Simulation summary

According to r2SCAN shifted to the HSE06 gap, NaYCdF<sub>6</sub> in P3 has a refractive index at 589 nm (across c) of 1.54 and a refractive index at 589 nm (along c) of 1.56.

According to DFT (r2SCAN), Ca<sub>6</sub>Pd<sub>5</sub>Pt in Cmmm has a plasma frequency of 3.82 eV, a rms Fermi velocity of 6.17 ×10⁵ m/s, a resistivity times mean free path of 22.4 ×10⁻¹⁶ Ω m², a lowest plasma frequency of 3.79 eV, a highest plasma frequency of 3.84 eV and a resistivity times mean free path along best axis of 21.2 ×10⁻¹⁶ Ω m².